r2SCAN+rVV10 gives substitutional Ga on the Hg site (site 1 of 2) in Cd3 Hg2 Mg1 S6 [Cm, #8] (1/6 substitution) a theoretical widest gap near the Fermi level of 1.079 eV and a theoretical gap between filled and empty levels of 0.000 eV.